Q: What does PBEsol give for a neutral Sc-on-Zr antisite in Sc4ZrCu (space group P4/mmm) (24-atom cell)?
A: The DOS within ~0.4 eV of E_F is 1.371 states/eV per atom.

Task: estimate the r2SCAN+rVV10 result for an Ag substitutional on Ir in Ir4Cu (space group I4/m, tetragonal) (25% Ag doping).
Answer: DOS within ~0.4 eV of E_F 0.939 states/eV per atom